{"compound": "1H-CaAlSi", "space_group": "P-6m2", "system": "(11-20) surface, 8.4 Å film", "method": "PBE", "specific surface energy [J/m2]": 1.0}
{"compound": "Fe1 Hf1 Ti2 (110) surface", "space_group": "P4/mmm", "system": "8.4-Å-thick slab", "method": "PET-OMat-S (machine-learned potential)", "specific surface energy [J/m2]": 1.6}
{"compound": "Co1 Ni1 Si2 (110) surface", "space_group": "Pmm2", "system": "6.6-Å-thick slab", "method": "PET-OMat-S (machine-learned potential)", "specific surface energy [J/m2]": 1.2}
{"compound": "ordered PtGe0.5Si0.5 (100) surface", "space_group": "Pmma", "system": "9.9-Å-thick slab", "method": "PBE", "specific surface energy [J/m2]": 0.5}
{"compound": "orthorhombic CrB (001) surface", "system": "11.6-Å-thick slab", "method": "PBEsol", "specific surface energy [J/m2]": 4.3}
{"compound": "AuCuSn2", "space_group": "Imm2", "system": "(010) surface, 5.3 Å film", "method": "PBE", "specific surface energy [J/m2]": 0.9}
{"compound": "fcc Co (110) surface", "system": "7.3-Å-thick slab", "method": "PBEsol", "remark": "doubtful: it includes the strain energy of another functional's geometry", "specific surface energy [J/m2]": 3.4, "measured": "Co (Fm-3m): mean surface energy 1.95 J/m² (solid at melting point)"}
{"compound": "Mg1 N2 Sn1 (11-20) surface", "space_group": "P-6m2", "system": "5.6-Å-thick slab", "method": "PET-OMAD-S (machine-learned potential)", "specific surface energy [J/m2]": 1.2}